r2SCAN run on AuMo2V3 in P4/mmm, no. 123 finished: V–Mo nearest-neighbor distance = 2.60 angstrom, V–Au nearest-neighbor distance = 2.78 angstrom
r2SCAN run on RuCu2AgF8 in P-1, no. 2 finished: Cu–F nearest-neighbor distance = 1.88 angstrom, Ru–F nearest-neighbor distance = 1.97 angstrom, Ag–F nearest-neighbor distance = 2.28 angstrom
r2SCAN run on BiIr2Zr2As in Pm, no. 6 finished: Zr–Ir nearest-neighbor distance = 2.60 angstrom, Ir–As nearest-neighbor distance = 2.63 angstrom, Ir–Bi nearest-neighbor distance = 2.73 angstrom
r2SCAN+rVV10 run on CuMnSnTe3 in P21/m finished: dNN(Cu–Cu) = 2.45 angstrom, Cu–Te nearest-neighbor distance = 2.56 angstrom, Mn–Te nearest-neighbor distance = 2.77 angstrom, Sn–Te nearest-neighbor distance = 3.01 angstrom